First-principles data

1. rock-salt CaO (space group Fm-3m), at 3 GPa: r2SCAN cell length a 4.770 angstrom, crystal density 3.431 g/cm3, mean nearest-neighbour distance 2.385 angstrom, shortest O–neighbor distance in the first coordination shell 2.385 angstrom, longest O–neighbour distance in the first coordination sphere 2.385 angstrom, relative change in volume ΔV/V$_{0}$ -2.400 %; vs measured: CaO (cubic, Fm-3m) at ambient pressure: density = 3300 kg/m³ (293 K); CaO (face-centred cubic, Fm-3m) at ambient pressure: a = 4.81 Å
2. AgSScSe (space group Cc): LDA cell volume per atom 24.0 Å³ per atom